Calculated properties

Ti2LaNaO6 (Amm2), biaxially strained by +1.2% in the (010) plane
functional: GGA-PBEsol
remark: doubtful
hole effective mass (harmonic mean over directions): 1.226 m₀